Simulation summary

Sr [Fm-3m], (001) surface, 9.0 Å film / GGA-PBE / surface energy σ: 0.33 J/m^2
(001)-oriented Sr2CuO4 surface [I4/mmm], film thickness 12.1 Å / GGA-PBE (remark: doubtful: it includes the strain energy of another functional's geometry) / surface energy σ: 0.44 J/m^2
(010)-oriented GeSiO4 surface [Cmmm], film thickness 12.3 Å / r²SCAN / surface energy σ: 1.26 J/m^2
(11-20)-oriented MgZnSe2 surface [R3m], film thickness 4.1 Å / GGA-PBEsol / surface energy σ: 0.37 J/m^2
(11-20)-oriented CrMoCN surface [P-6m2], film thickness 4.2 Å / GGA-PBEsol (remark: doubtful) / surface energy σ: 3.21 J/m^2
Cd2V2O7 [C2/m], (110) surface, 11.1 Å film / r²SCAN (remark: doubtful: it includes the strain energy of another functional's geometry) / surface energy σ: 0.55 J/m^2
(11-20)-oriented Ni2SeS surface [P-6m2], film thickness 3.6 Å / GGA-PBE / surface energy σ: 0.09 J/m^2
(11-20)-oriented CuPt-ordered InGaAs2 surface [R3m], film thickness 8.4 Å / GGA-PBEsol (remark: doubtful: it includes the strain energy of another functional's geometry) / surface energy σ: 0.55 J/m^2
(010)-oriented W3GeSi5 surface [Cm], film thickness 6.8 Å / GGA-PBE (remark: doubtful: it includes the strain energy of another functional's geometry) / surface energy σ: 2.21 J/m^2
(001)-oriented B1 NaCl surface, film thickness 14.0 Å / r²SCAN / surface energy σ: 0.20 J/m^2; vs experiment: surface energy 0.3 J/m² ((001) face, extrapolated to 0 K, cleavage or contact angle)
(001)-oriented fcc NiH surface, film thickness 7.4 Å / GGA-PBEsol (remark: doubtful: it includes the strain energy of another functional's geometry) / surface energy σ: 1.62 J/m^2
(100)-oriented Si2CGe surface [Pmn21], film thickness 5.1 Å / GGA-PBEsol / surface energy σ: 1.41 J/m^2
lautite (CuAsS), (100) face, film thickness 22.9 Å / GGA-PBEsol (remark: doubtful: it includes the strain energy of another functional's geometry) / surface energy σ: 0.54 J/m^2
(11-20)-oriented MgCd3Te4 surface [R3m], film thickness 9.2 Å / r²SCAN (remark: doubtful: it includes the strain energy of another functional's geometry) / surface energy σ: 0.29 J/m^2
(0001)-oriented La3Y surface [P63/mmc], film thickness 9.0 Å / optB86b-vdW (remark: doubtful: it includes the strain energy of another functional's geometry) / surface energy σ: 0.99 J/m^2
(100)-oriented Li2Sr2CTe surface [Pmn21], film thickness 4.1 Å / PBE+D3(BJ) (remark: doubtful: it includes the strain energy of another functional's geometry) / surface energy σ: 0.71 J/m^2
CdHgSe2 [P3m1], (11-20) surface, 6.6 Å film / GGA-PBE / surface energy σ: 0.18 J/m^2
NiAs-type BiNi [P63/mmc], (10-10) surface, 14.2 Å film / PW91 (remark: doubtful: it includes the strain energy of another functional's geometry) / surface energy σ: 0.64 J/m^2
zinc-blende InP [F-43m], (110) surface, 10.3 Å film / PBE+D3 (remark: doubtful: it includes the strain energy of another functional's geometry) / surface energy σ: 0.81 J/m^2; vs experiment: surface energy 0.86 J/m² ((110) face, fracture surface energy)
Cs2GeCl6 [Fm-3m], (111) surface, 22.8 Å film / GGA-PBE (remark: doubtful: it includes the strain energy of another functional's geometry) / surface energy σ: -0.01 J/m^2
rutile SnO2 [P42/mnm], (110) surface, 6.7 Å film / LDA (remark: doubtful: it includes the strain energy of another functional's geometry) / surface energy σ: 1.31 J/m^2
(001)-oriented scheelite-type AgReO4 surface, film thickness 14.5 Å / r²SCAN / surface energy σ: 0.29 J/m^2
(100)-oriented ε-Cu3Sn surface [Pmmn], film thickness 4.3 Å / PET-OMat-S (machine-learned potential) / surface energy σ: 0.97 J/m^2
(010)-oriented GeZrO4 surface [P21/m], film thickness 5.6 Å / MACE-MPA-0 (machine-learned potential) / surface energy σ: 0.97 J/m^2
HfWTe8 [P422], (100) surface, 13.0 Å film / MACE-MPA-0 (machine-learned potential) / surface energy σ: 0.09 J/m^2
(110)-oriented Sc2ZnPb surface [P4/mmm], film thickness 9.8 Å / GGA-PBE (remark: doubtful: it includes the strain energy of another functional's geometry) / surface energy σ: 0.83 J/m^2
(110)-oriented AgCuIn4 surface [Cmme], film thickness 9.4 Å / GGA-PBEsol / surface energy σ: 0.65 J/m^2
(010)-oriented Ge2BiSbTe5 surface [Cm], film thickness 9.3 Å / GGA-PBEsol (remark: doubtful: it includes the strain energy of another functional's geometry) / surface energy σ: 0.27 J/m^2
Zr2NiZnAl2 [C2/m], (010) surface, 7.6 Å film / LDA (remark: doubtful: it includes the strain energy of another functional's geometry) / surface energy σ: 2.19 J/m^2
(100)-oriented HfTiGeSi3 surface [C2], film thickness 6.5 Å / PET-OMat-S (machine-learned potential) / surface energy σ: 1.60 J/m^2
CdZnNF [P3m1], (11-20) surface, 5.1 Å film / GGA-PBEsol / surface energy σ: 0.73 J/m^2
(101)-oriented EuFe2As2 surface [I4/mmm], film thickness 3.7 Å / GGA-PBEsol / surface energy σ: 1.40 J/m^2